DFT results

Hf$_{4}$S$_{7}$Se [No. 156], (0001) biaxial strain, ε = -0.75% | PBE+D3(BJ) | lattice parameter a 7.184 Å | cell parameter along the c axis 5.843 Å | ρ$_{calc}$ 6.469 g/cm³ | mean distance to the closest neighbouring atom 2.542 Å | shortest S–neighbor distance in the first coordination shell 2.529 Å | distance from S to its farthest first-shell neighbor 2.543 Å
Ir$_{3}$Se$_{8}$ [No. 148] | DFT-PBEsol | formation energy per atom -0.33 eV atom⁻¹
SnWO5 [I4mm] | DFT-r2SCAN | atomic volume 18.6 Å^3/atom
rutile GeO2 [P42/mnm], -0.5% biaxial strain in the (001) plane | DFT-PBEsol | strain perpendicular to the (001) plane 0.309 %
CdZn4S4Te [R3m], -1% biaxial strain in the (0001) plane | PET-OMAD-S (machine-learned potential) | energy relative to the unstrained structure 1.615 meV atom⁻¹ | average in-plane stress (σ$_{xx}$ + σ$_{yy}$)/2 (tensile > 0) -1.187 GPa
Pb$_{4}$Ga [No. 139] | DFT-PBEsol | formation energy per atom 0.02 eV atom⁻¹
CaFe2Ni3As3 [Cmcm] | DFT-PBE | atomic volume 14.9 Å^3/atom
Cr$_{2}$HfCN$_{2}$ [No. 139] | SevenNet-l3i5 (machine-learned potential) (remark: not the ground state) | formation energy per atom -0.52 eV atom⁻¹
Zn$_{3}$SSe$_{2}$ [No. 119], -2% strain applied along the [001] axis | DFT-PBEsol | lowest zone-center optical phonon frequency (negative if imaginary) 65.60 1/cm
CoFe$_{3}$B$_{2}$ [No. 42] | DFT-PBE | N(E) within ~0.2 eV of E$_{F}$ 0.751 states/eV per atom | spin polarisation of the electronic states near the Fermi level -23.83 % | maximum local spin moment 2.007 μB
Mn$_{2}$Fe$_{4}$CdPb [No. 166] | MACE-MPA-0 (machine-learned potential) | second-order elastic constant C$_{44}$ 27.03 GPa | ν$_{H}$ 0.389 | polycrystalline longitudinal sound velocity 3.932 km s⁻¹ | isotropic aggregate V$_{S}$ 1.678 km s⁻¹ | θ$_{D}$ from elastic constants 231.8 K
SnCdO2, sheet | PBE+D3 (remark: doubtful) | conduction band minimum below the vacuum level 1.98 eV
3C-SiC [No. 216] | DFT-PBE | theoretical VBM–CBM gap 1.36 eV [expt.: band gap 2.3 eV (β, sphalerite, 298 K)]
MnSnCl$_{6}$ [No. 146], (0001) biaxial strain, ε = +2% | BLYP | magnetic moment per atom 0.62 μ_B/atom
LiSbCr$_{4}$O$_{8}$ [No. 44] | DFT-HSE06 | theoretical VBM–CBM gap 2.48 eV
Ga$_{4}$ScAlN$_{6}$ [No. 8], -3.6% axial strain along [001] at fixed cross-section | DFT-PBE | direction-averaged hole mass m$_{h}$ (harmonic mean) 0.865 m_e | energy relative to the unstrained structure 13.71 meV atom⁻¹ | uniaxial stress σ (positive in tension) -10.28 GPa
ZrN [P63/mmc], -4.5% biaxial strain in the (0001) plane, other dimensions held | DFT-PBEsol (remark: without LO-TO splitting) | highest phonon wavenumber at q = 0 (without LO–TO splitting) 697 1/cm
CdFe$_{2}$O$_{4}$ [No. 141] | DFT-PBEsol | maximum local spin moment 3.652 μB
HfWO$_{4}$ [No. 7], (100) biaxial strain, ε = -2.25% | MACE-MPA-0 (machine-learned potential) | average in-plane stress (σ$_{xx}$ + σ$_{yy}$)/2 (tensile > 0) -7.080 GPa
HfSSe [No. 164], P-3m1 ordering, 12% unlike pairs | WC (remark: doubtful: it includes the strain energy of another functional's geometry) | ΔE relative to the P3m1 ordered structure (25% unlike pairs) -0.194 meV atom⁻¹
TlLaTa$_{2}$O$_{7}$ [No. 123] | DFT-PBEsol | theoretical smallest direct gap 2.277 eV
InAl$_{2}$N$_{3}$ [No. 36], -0.75% strain applied along the [001] axis | PBEsol+D3 | theoretical smallest direct gap 1.627 eV
β-InSe [No. 194], (0001) biaxial strain, ε = +0.8% | PBE+D3 | lowest zone-center optical phonon frequency (negative if imaginary) 18.96 1/cm
HfS$_{2}$, two-dimensional structure | DFT-PBEsol | theoretical VBM–CBM gap 1.21 eV